First-principles data

According to r2SCAN + harmonic transition-state theory, O$_{\mathrm{i}}$ migration in TiSi$_{2}$ (titanium disilicide) [Fddd, #70] (a < b < c setting, along [010], the slowest diffusion direction) (remark: not checked against measurements; reaching this path from the most stable site may cost more) has a common logarithm of the diffusion constant in m² s⁻¹ at 100 °C of -14.2, a common logarithm of the diffusion constant in m² s⁻¹ at 400 °C of -10.9, a common logarithm of the diffusion constant in m² s⁻¹ at 800 °C of -9.4, a diffusion activation energy Q (from the slope of the Arrhenius plot at 400 °C) of 0.55 eV and a common logarithm of the diffusion frequency factor D₀ in m²/s at 400 °C of -6.9.
At the r2SCAN+rVV10 + harmonic transition-state theory on rescaled r2SCAN geometries and vibrations level, F$_{\mathrm{i}}$ migration in CuAl$_{2}$ (copper dialuminide) [I4/mcm, #140] (along the slowest direction, in the (001) plane) (remark: not checked against measurements) shows a common logarithm of the diffusion constant in m² s⁻¹ at 100 °C of -25.1, a common logarithm of the diffusion constant in m² s⁻¹ at 400 °C of -16.6, a common logarithm of the diffusion constant in m² s⁻¹ at 800 °C of -12.7, a diffusion activation energy Q (from the slope of the Arrhenius plot at 400 °C) of 1.41 eV and a common logarithm of the diffusion frequency factor D₀ in m²/s at 400 °C of -6.1.